Computed values

LDA predicts that tetragonal Cl1 F1 Na2 in P4/mmm, tetragonal (remark: doubtful: it includes the strain energy of another functional's geometry) has a formation energy referenced to the Fm-3m phases of NaCl and NaF of 146.9 meV atom⁻¹.